DFT results

## ScCo2Pt in Fmmm
r²SCAN results
energy of formation: -0.6 eV/atom

## MnP-type IrSi
r²SCAN results
density: 12.95 g/cm³
cohesive energy: 6.63 eV/atom
states at Fermi level: 0.349 per eV per atom
observed: density = 13.1 g/cm³

## Zn₃WO₆ in Pbca, orthorhombic
r²SCAN results
energy of formation: -1.9 eV/atom

## CaCuSnS₂ in Pm, monoclinic
r²SCAN results
net moment: 0.0 μB/atom

## Mg₃FeInN₄ in Pna2₁, orthorhombic
r²SCAN results
density: 4.28 g/cm³
energy above competing phases: 21 meV/atom
cohesive energy: 4.04 eV/atom

## ZrAu₂Al₂ in F4̄3m, cubic, nonmagnetic calculation
r²SCAN results
energy of formation: -0.5 eV/atom

## Ba4TiTa3O12 in Im-3m
r²SCAN results
density: 8.16 g/cm³
energy above competing phases: 17 meV/atom
cohesive energy: 6.78 eV/atom
states at Fermi level: 0.21 per eV per atom

## YC in I4/mmm, tetragonal, nonmagnetic calculation
r2SCAN+rVV10 results
density: 4.77 g/cm³
cohesive energy: 6.21 eV/atom
states at Fermi level: 0.368 per eV per atom

## InVI3 in R3c
r2SCAN+U+rVV10 results
bulk modulus: 25 GPa

## CoPd7Ga4 in Pm, double counting: fixed, bands: pbesol, kelvin: 600
PBEsol+DMFT at 600 K with a fixed double counting, paramagnetic results
paramagnet's gap by DMFT: 0.0 eV
mass enhancement by DMFT: 2.89
electronic heat capacity coefficient γ by DMFT, per formula unit: 35.4 mJ/(mol K²)
paramagnet's largest lasting local moment along one axis by DMFT: 1.40 μB
largest instantaneous local moment along one axis by DMFT: 1.78 μB

## Lu2FeCoC2 in P42/mcm
PBEsol results
bulk modulus: 153 GPa

## BeMoN₂ in P6₃mc, hexagonal
r²SCAN results
bulk modulus: 291 GPa